DFT results

Pd12CuIn3 intermetallic in P4/mmm, substitutional Sn impurity at the In site (site 1 of 2), substitution level 1/6 / DFT-r2SCAN / substitution energy E_sub: -0.1 eV
Mn4FePtNi4 in P4mm, (110) surface, 4.1 Å film / PET-OMat-S (machine-learned potential) / surface energy γ: 1.8 J m-2